Calculated properties

step SiI3OCH(CH3)2* → CH3CH(CH3)O* + SiI3* on the (131) surface of C54-TiSi2 (a < b < c) with Si/Ti termination by r2SCAN+rVV10//rev-vdW-DF2 (remark: not checked against measurements; an adsorbate has partly split) => reaction energy for separately adsorbed reactants and products -0.95 eV
reaction cyclo[CCCHCHCH]* → CCHCHCHC* on Al/Cu-terminated θ-CuAl2(101) by optB88-vdW//rev-vdW-DF2 (remark: not checked against measurements) => reaction energy for separately adsorbed reactants and products 0.71 eV
SiClN(CH3)2* → N(CH3)2* + SiCl* on the Mo/Si-terminated tetragonal MoSi2(110) surface by r2SCAN+rVV10//rev-vdW-DF2 (remark: not checked against measurements) => reaction energy for separately adsorbed reactants and products 0.49 eV
the reaction Rh(EtCp)(cod)* + O* → Rh(cyclo[CH2CH2CHCHCH2CHCHCH])(EtCp)* + OH* on Rh(100), cod: 1,5-cyclooctadiene by r2SCAN+rVV10//rev-vdW-DF2 (remark: this method puts whole depositions too far uphill; an adsorbed state has a lower form, perhaps behind a barrier; a bond is so stretched that an adsorbate may be little more than its pieces) => reaction energy for separately adsorbed reactants and products -2.32 eV
Ge(111) with one H on each top Ge atom, etch step (*Ge)2GeBr2 + Br2(g) → (*Ge)GeBr3 + *GeBr (Br2 breaking the Ge-Ge back bond; once the site has reacted with 1 HBr), A = 1.25 nm² per surface cell by RPBE//r2SCAN+rVV10 (remark: not checked against measurements; a ligand bridges two atoms, which the equation doesn't show; other bonds change too) => reaction energy ΔEr from the isolated reactants to the product -0.04 eV
the reaction CH4* → CH3* + H* on Ru(10-15) precovered with 7.4 CH3 per nm², 1.35 nm² cell by RPBE//rev-vdW-DF2 (remark: not checked against measurements) => reaction energy for separately adsorbed reactants and products 1.17 eV
Ni(CH2CHCH2)2* + O* → Ni(CH2CHCH2)* + CH2CHCH2O* on Ni(111) by rev-vdW-DF2 (remark: this method puts whole depositions too far uphill) => reaction energy for separately adsorbed reactants and products 0.53 eV
H atom transfer from adsorbed CH3NHCH2CH2N(CH3)CH3 to the Al-terminated NiAl(100) surface, leaving CH3N(CH3)CH2CH2NCH3* by RPBE//rev-vdW-DF2 (remark: not checked against measurements) => reaction energy for separately adsorbed reactants and products -0.57 eV
Si2H6* dissociation to 2 SiH3* on the Si termination of NiSi2(111), precovered with 9.5 Cl per nm², lateral cell area: 1.15 nm² by optB88-vdW//rev-vdW-DF2 (remark: not checked against measurements; the surface itself rearranges; the layer rearranges into a higher form than its reference, and a lower one may exist) => reaction energy for separately adsorbed reactants and products 1.01 eV
amorphous Nb2O5, reaction Nb-O + HCl → Nb-Cl + H-O of one molecule with one Nb-O bond, mean over 2 typical bonds by PBE0-D3(BJ) on r2SCAN+rVV10 geometries (remark: the same calculation in r2SCAN+rVV10 missed its lab check on reaction energies; a learned potential made the glass; the search is unsure in glasses with a metal; many such bonds gave no path; at some sites the attacked bond doesn't fully break; at some sites it includes a lasting rearrangement of the glass) => product-state energy with the free molecule plus empty glass as the zero of energy (negative = more stable) 0.24 eV
bond scission in SiHCl3* yielding SiHCl2* + Cl* on Si-terminated CoSi2(111) after adsorption of an additional 16.1 Si atoms nm⁻², lateral cell area: 1.12 nm² by r2SCAN+rVV10//rev-vdW-DF2 (remark: not checked against measurements) => reaction energy for separately adsorbed reactants and products -1.00 eV
the reaction Si3H8* + I* → SiH3SiH2SiH2* + HI* on Si-terminated TaSi2(10-12) precovered with 6.5 I per nm², 1.53 nm² cell by RPBE//rev-vdW-DF2 (remark: not checked against measurements; the surface itself rearranges; an adsorbed state may be short-lived; it may split as it lands; the search may have missed a lower arrangement of the layer) => reaction energy for separately adsorbed reactants and products 1.10 eV
hexagonal wurtzite ZnO(0001) surface hydroxylated with 5.6 bridge-bonded OH per nm², reaction OH* + phenol → OPh* + H2O (surface group's replacement), lateral cell area of 1.08 nm² by ωB97M-V//r2SCAN+rVV10 (remark: not checked against measurements; the polar slab has an unscreened field; the product isn't quite the equation's) => energy of reaction between isolated reactants and isolated products -0.42 eV, energy change from separated reactants to products still adsorbed on the surface -1.77 eV, energy cost of desorbing the gaseous product from the surface 1.35 eV
reaction (Cp)* → cyclo[CCHCHCHCH]* + H* on Co/Si-terminated CoSi(100) precovered with 15.4 Si per nm², lateral cell area: 1.17 nm² by rev-vdW-DF2 (remark: not checked against measurements; the surface itself rearranges; the layer rearranges into a higher form than its reference, and a lower one may exist) => reaction energy for separately adsorbed reactants and products 0.18 eV
otherwise clean InP(110) surface, reaction AsH2* + H* → AsH* + H2(g) (elimination from an adsorbed fragment; the group's H leaves with the other site's H, and its As atom bonds to that site) at two bonded surface atoms (In-AsH2 and P-H), lateral cell area of 1.47 nm² by r2SCAN+rVV10 (remark: not checked against measurements; the surface rearranged as it relaxed) => energy change of reaction, final state = separated products 0.98 eV, energy change of reaction up to the adsorbed products 0.94 eV, energy cost of desorbing the gaseous product from the surface 0.04 eV
LiF (100), ligand transfer F* + Zn(acac)2 → acac* + ZnF(acac), which hands acac to a top Li atom (originally bonded to 5 F), A = 1.18 nm² per surface cell by HSE06-D3(BJ)//r2SCAN+rVV10 (remark: not checked against measurements; the ligand ends on another atom) => E_rxn, isolated reactants to isolated products 1.35 eV